Calculated properties

At the r2SCAN with HSE06's shift level, amorphous Si oxynitride with 75% N (remark: a learned potential made the glass) shows a calculated Tauc gap of 4.72 eV and an optical constant n at 633 nm of 1.912.

At the r2SCAN with HSE06's shift level, non-crystalline Bi2O3-Ta2O5 (50 mol% Ta2O5, balance Bi2O3) (remark: a learned potential made the glass) shows a calculated Tauc gap of 4.06 eV and an optical constant n at 633 nm of 2.242.

At the r2SCAN with HSE06's shift level, non-crystalline Si0.82Na0.1B0.08O1.81 (remark: a learned potential made the glass) shows a calculated Tauc gap of 7.32 eV and an optical constant n at 633 nm of 1.478.

At the HSE06 level, non-crystalline As9Ge25Te66 (remark: a learned potential made the glass) shows a calculated Eg (without band tails) of 1.30 eV.